DFT results

Ge3Si3N8 (#166) by revPBE → average electron effective mass 0.34 m_0
Zn4S2SeTe (#6) by r2SCAN → average electron effective mass 0.18 m_0
Mg6SbPAs2 (Fmm2) by PBEsol → average electron effective mass 0.17 m_0
Cd4HgS5 (#160) by r2SCAN → average electron effective mass 0.12 m_0